crystal, case, functional, remark, result
the reaction TiBr* → Ti* + Br* on N/Ti-terminated TiN(100), -, rev-vdW-DF2, -, "dTS(Ti-Br), breaking bond 3.87 angstrom; transition-state imaginary-mode wavenumber with immobile slab atoms, sign dropped 32 1/cm; Q_ads^TS (Bader, net) -0.10 e; ZPE(TS) − ZPE(reactant state) -0.01 eV"
elementary step Al(C2H5)3* + TiBr4* → Al(C2H5)3Br* + TiBr3* on Al-terminated Al3Ti(110), -, rev-vdW-DF2, "the program warned about an electronic state; the saddle is only one stage's, and another may be higher; DFT didn't follow the whole path; a reactant or product has no intact minimum", "dTS(Ti-Br), breaking bond 3.30 angstrom; forming Al-Br bond distance at the TS 2.76 angstrom; transition-state imaginary-mode wavenumber with immobile slab atoms, sign dropped 33 1/cm; Q_ads^TS (Bader, net) -1.76 e"
the reaction TiBr* → Ti* + Br* on Si-terminated C54-TiSi2(111) precovered with 8.8 Si per nm², 1.36 nm² cell, rev-vdW-DF2, -, "dTS(Ti-Br), breaking bond 3.88 angstrom; transition-state imaginary-mode wavenumber with immobile slab atoms, sign dropped 8 1/cm; Q_ads^TS (Bader, net) 0.47 e; ZPE(TS) − ZPE(reactant state) 0.00 eV"
"TiBr2* dissociation to TiBr* + Br* on the (110) face of the γ phase of TiAl, Al-terminated", -, rev-vdW-DF2, -, "dTS(Ti-Br), breaking bond 4.21 angstrom; transition-state imaginary-mode wavenumber with immobile slab atoms, sign dropped 23 1/cm; Q_ads^TS (Bader, net) -0.69 e; ZPE(TS) − ZPE(reactant state) -0.01 eV"